Calculated properties

r²SCAN gives BaPa4O10 (R-3m) an average volume per atom of 14.3 Å³ per atom.
r²SCAN gives Mg2IrIn (P4/mmm) a formation energy of -0.31 eV per atom.